## Sc3Cu3Ge2Si (space group P-62m, #189)
DFT (r2SCAN) results
average Sc Bader charge: 1.55 e
average Cu Bader charge: -0.32 e
average Ge Bader charge: -1.43 e
average Si Bader charge: -0.83 e

## WRuIr6 (space group P4/mmm, #123)
DFT (r2SCAN) results
average W Bader charge: 1.32 e
average Ru Bader charge: 0.36 e
average Ir Bader charge: -0.28 e